Calculations on the (0001) surface of beta-Sn3N4 (space group P63/m) (8.6 Å film) with PET-OMat-S (machine-learned potential) yield a surface energy of 1.5 J/m2.

Calculations on the (001) surface of B20 NiSi (space group P213) (9.0 Å film) with PET-OMat-S (machine-learned potential) yield a surface energy of 0.8 J/m2.